formula  case  functional  remark  Arrhenius activation energy of molecular desorption (250 °C) [eV]  log10 of the rate constant of molecular desorption in s⁻¹ (150 °C)  log10 of the rate constant of molecular desorption in s⁻¹ (250 °C)
a-SiO₂ with an OH site density of 4.1 sites/nm²  bis(ethylbenzene)molybdenum adsorbed on a full inhibitor layer of bis(dimethylamino)dimethylsilane (bound by SiMe2(NMe2)2 + H* → SiC4H12N* + C2H7N; 2.1 per nm²), supercell area of 1.45 nm²  transition-state theory on HSE06-D3(BJ)//r2SCAN+rVV10  not checked against measurements; one patch of a glass that a learned potential made; the slab has a lower form; with estimated vibrations  0.65  10.7  12.2